Simulation summary

DD-RSH-CAM with spin-orbit coupling gives C4H11NBr2 [Pnma] a computed smallest vertical gap relative to the band gap E_g, both from DD-RSH-CAM of 0.00 eV. DD-RSH-CAM with spin-orbit coupling predicts that CaPb₄Te₅ [I4/m, #87] has a computed smallest vertical gap relative to the band gap E_g, both from DD-RSH-CAM of 0.06 eV. DD-RSH-CAM with spin-orbit coupling gives MgGa₂S₄ [Fd3̄m, #227] a computed smallest vertical gap relative to the band gap E_g, both from DD-RSH-CAM of 0.00 eV. DD-RSH-CAM with spin-orbit coupling gives Al₂Ti₂SnGeSiO₁₃ [P3, #143] a computed smallest vertical gap relative to the band gap E_g, both from DD-RSH-CAM of 0.11 eV.